DFT results

Formula & Space group & Case & Method & Remark & WF [eV] \\
\hline
Ti$_{4}$C$_{2}$PSe & P$\bar{6}$m2 & (11$\bar{2}$0) surface plane, 8.0 Å slab & GGA-PBEsol & - & 4.12 \\
MnNi3 & P63/mmc & (0001) surface, 6.1 Å film & HSE & doubtful & 4.20 \\
PtGeS & Pca21 & (110) surface, 8.3 Å film & rMS-RPBEl & - & 5.13 \\
WN$_{2}$ & P6$_{4}$22 & (11$\bar{2}$0) surface plane, 12.6 Å slab & HSE & - & 5.42 \\
Ga$_{2}$NbZr$_{3}$C$_{2}$ & P3m1 & (11$\bar{2}$0) surface plane, 6.5 Å slab & HSE & - & 2.95 \\
RuTa$_{2}$ & P4/mmm & (110) surface plane, 4.5 Å slab & BEEF-vdW & - & 4.59 \\
AuBa$_{2}$O$_{4}$ & I4/mmm & (001) surface plane, 6.4 Å slab & GGA-PBEsol & - & 3.25 \\
TaVSi & Pnma & (001) surface, 3.9 Å film & r2SCAN+SOC & - & 4.56 \\
RuTi$_{4}$ & R$\bar{3}$m & (10$\bar{1}$0) surface plane, 7.7 Å slab & GGA-PBEsol & - & 3.56 \\
In$_{8}$Ag & I4/mmm & (100) surface plane, 4.9 Å slab & GGA-PBEsol & - & 4.24 \\
Rb4PtAs2 & R-3m & (11-20) surface, 5.8 Å film & AM05 & doubtful & 0.71 \\
ZrTe$_{2}$ & R$\bar{3}$m & nanosheet, 1-layer slab & r2SCAN+D3(BJ)-ATM+SOC & doubtful & 4.89 \\
IrAg2Zn8 & Immm & (001) surface, 11.4 Å film & GGA-PBEsol & - & 4.18 \\
Ni$_{6}$Pt$_{5}$V & Immm & (001) surface plane, 16.9 Å slab & HSE & - & 5.07 \\
SiAs & - & neutral As antisite on the Si site (AsSi) (site 2 of 3) in a sheet, supercell of 36 atoms & r²SCAN & - & 4.07 \\
SnGa$_{2}$Au$_{2}$Sr & P$\bar{3}$m1 & (11$\bar{2}$0) surface plane, 6.8 Å slab & HSE12s & - & 3.73 \\
PtCa$_{2}$P & Amm2 & (010) surface plane, 4.3 Å slab & HSE & - & 2.06 \\
La2AlSi & Pmc21 & (010) surface, 18.2 Å film & GGA-PBEsol & - & 3.41 \\
Ag$_{5}$Pt & P4/mmm & (110) surface plane, 6.0 Å slab & HSE & - & 4.40 \\
NiCo$_{2}$Mo$_{3}$Si$_{3}$ & P3m1 & (11$\bar{2}$0) surface plane, 3.8 Å slab & GGA-PBEsol & - & 4.39 \\
PdTeI2 & - & S substituting for I (2-fold site) in a sheet, 6.25% S & TASK & doubtful & 6.09 \\
CuAg$_{5}$ & Cm & (010) surface plane, 4.2 Å slab & GGA-PBEsol & doubtful & 4.48 \\
In$_{2}$Ni$_{2}$Ca & C2/m & (010) surface plane, 11.9 Å slab & r²SCAN & - & 3.75 \\
Zr$_{3}$Te & P4/mmm & (110) surface plane, 10.5 Å slab & GGA-PBEsol & - & 3.88 \\
Pd$_{3}$Mg$_{2}$Sb & P$\bar{3}$m1 & (11$\bar{2}$0) surface plane, 9.1 Å slab & GGA-PBEsol & - & 4.16 \\
FeCu2Al4 & R-3m & (0001) surface, 13.2 Å film & PBEsol+SOC & doubtful & 4.25 \\
SrCa2Mg2Ga2 & R-3m & (11-20) surface, 9.7 Å film & GGA-PBEsol & - & 3.30 \\
Mg$_{2}$B & C2/m & (010) surface plane, 9.4 Å slab & r²SCAN & - & 3.80 \\
YAuAgIn & F-43m & (110) surface, 4.9 Å film & GGA-PBEsol & - & 3.90 \\
SnNiMn & F$\bar{4}$3m & (110) surface plane, 4.1 Å slab & r2SCAN+rVV10 & - & 4.30 \\
Nb8Fe & Fmmm & (001) surface, 13.6 Å film & N12 & - & 4.30 \\
In$_{2}$PdSr$_{2}$ & - & (001) surface slab, ca. 11 Å thick, in the ordered crystal's own setting, outermost In sites occupied by Ga & r²SCAN & - & 2.78 \\